rev-vdW-DF2 gives one Sn solute atom at a substitutional site 5.2 Å under the FM Ni(100) surface a height of Sn above the clean surface's top atoms of -5.13 Å, a displacement of Sn from the lattice site of 0.07 Å, a distance from Sn to the nearest Ni of 2.52 Å, a Bader charge of Sn of 0.59 e, a change in the slab's magnetic moment of -2.7 μB and a largest displacement of a host atom of 0.16 Å.
rev-vdW-DF2 predicts that a single Sn-for-Mo substitution 1.2 Å deep in the Si-terminated (10-11) slab of hexagonal MoSi2 (Sn moves off-site on relaxation) has a height of Sn above the clean surface's top atoms of 0.04 Å, a displacement of Sn from the lattice site of 1.41 Å, a distance from Sn to the nearest Si of 2.72 Å, a distance from Sn to the nearest Mo of 3.04 Å, a Bader charge of Sn of 0.29 e and a largest displacement of a host atom of 0.53 Å.